Calculated properties

At the r2SCAN+U level, V(SeO3)2 (space group P21/c) shows a formation energy per atom of -1.41 eV/atom. At the r²SCAN level, Y7Ta3O18 (space group P-1) shows an n-type DOS effective mass of 1.9 m₀, a conduction-band effective DOS at 300 K of 6.6e+19 cm⁻³, a splitting between the lowest and second-lowest conduction bands of 0.23 eV, a hole eff. mass of 2.2 m₀, a valence-band density-of-states effective mass of 2.2 m₀ and an effective density of states at the valence band edge at 300 K of 8e+19 cm⁻³. According to r2SCAN+U, CdCoPu2O8 (space group Cmmm) has a hull distance of 127 meV per atom and a mass density of 8.37 g/cm³. At the r2SCAN+rVV10 level, RbBBr4 (space group Cmcm) shows an electric field gradient V_zz at Rb of -2.59 ×10²¹ V/m², an asymmetry parameter of the electric field gradient at Rb of 0.00, a Rb NQCC (absolute value) of 8.38 MHz, a highest Rb NQR frequency of 4.19 MHz, an electric field gradient V_zz at B of 0.078 ×10²¹ V/m² and an asymmetry parameter of the electric field gradient at B of 0.26. According to r²SCAN, Sr2Au4InSn3 (space group P-4m2) has a formation energy per atom of -0.61 eV/atom. According to r²SCAN, Ti2PdSn (space group I4/mmm) has a formation energy per atom of -0.52 eV/atom. At the r²SCAN level, YNb3(PO4)6 (space group R3) shows a hull distance of 0.0 meV per atom, an E_coh of 6.01 eV/atom and a mass density of 3.13 g/cm³. According to r2SCAN+U, V3O5F (space group Amm2) has a magnetic polarization J of 0.51 T. According to r2SCAN+rVV10, CsKCd2BiSb (space group P3m1) has a nearest-neighbour Cd–Sb distance of 2.83 Å, a nearest-neighbour Cd–Bi distance of 2.84 Å, a nearest-neighbour K–Cd distance of 3.68 Å and a nearest-neighbour Cs–Bi distance of 4.03 Å. According to r²SCAN, Ba3ScIn4 (space group P4/mmm) has a C11 of 37.7 GPa, a C12 of 28.2 GPa, a C13 of 26.5 GPa, a C33 of 56.0 GPa, a C44 of 26.2 GPa and a C66 of 30.0 GPa. According to r²SCAN, the 99Ru Mössbauer spectrum of Sr2RuIrSi2 (space group P-4m2) has a Ru isomer shift δ (vs. Ru metal) of -0.37 mm/s, an electric quadrupole interaction parameter eQV_zz for ruthenium of 0.36 mm/s, an electric field gradient V_zz at Ru of 4.63 ×10²¹ V/m² and an asymmetry parameter of the electric field gradient at Ru of 0.00. At the HSE level, La5Pb3Sb (space group P63/mcm) shows a calculated band gap including spin-orbit coupling of 0.00 eV. At the r2SCAN+rVV10 level, C11H12Cl2N2OS (space group P-1) shows a hole effective mass along a direction 4° from [011] of 4.9 m₀. According to r²SCAN, LaPdPt2 (space group P4/mmm) has a per-atom electron population of the occupied Pt(5d) states of 9.0 and a centre of gravity of the occupied Pt 5d states with respect to the Fermi energy of -2.68 eV. At the r²SCAN level, InTe2O5F (space group C2221) shows a C44 of 30.0 GPa, a C55 of 26.6 GPa and a C66 of 41.2 GPa. At the r2SCAN+rVV10 level, BiSn2Cl7 (space group C2/c) shows a volume per atom of 27.9 Å^3/atom.